First-principles data

compound	symmetry	case	functional	remark	result
monoclinic hafnia	P2₁/c	N_O-Ta_Hf, charge +1, spin 1/2, on the O site with 3 Hf at a mean 2.08 Å, about C1 symmetry, nucleus: O with 3 Hf at 2.05 to 2.13 Å, 2.79 Å from the atom with the most spin	r2SCAN on HSE06 geometries	this charge is never the stable one; the sign means little, as η is near 1	quadrupole coupling eQVzz/h of ¹⁷O 0.61 MHz
sapphire (aluminum oxide)	-	C_Al-Cl_O, charge +1, spin 1/2, about C1 symmetry, nucleus: O with 1 C at 1.40 Å and 3 Al at 1.95 to 2.18 Å, 1.4 Å from the atom with the most spin	r2SCAN on HSE06 geometries	-	quadrupole coupling eQVzz/h of ¹⁷O -9.21 MHz; net spin on the atom (in its Voronoi cell) 0.046 electrons
monoclinic ZrO2	P21/c	Ga on Zr's site next to Ta on Zr's site, charge -1, spin 1/2, about C1 symmetry, nucleus: O with 1 Ga at 2.07 Å, 2 Zr at 2.17 to 2.42 Å and 1 Ta at 2.22 Å, 2.22 Å from the atom with the most spin	r2SCAN on HSE06 geometries	-	quadrupole coupling eQVzz/h of ¹⁷O -2.43 MHz; net spin on the atom (in its Voronoi cell) 0.028 electrons
HZO	Pc	C_O-Ga_Hf, polar orthorhombic phase, Hf and Zr in alternate (001) planes, charge 0, spin 1/2, on the O site with 2 Hf and 1 Zr at a mean 2.11 Å, about C1 symmetry, nucleus: O with 2 Zr at 2.03 to 2.16 Å and 1 Hf at 2.07 Å, 2.7 Å from the atom with the most spin	r2SCAN on HSE06 geometries	this charge is never the stable one	quadrupole coupling eQVzz/h of ¹⁷O 1.35 MHz; net spin on the atom (in its Voronoi cell) 0.033 electrons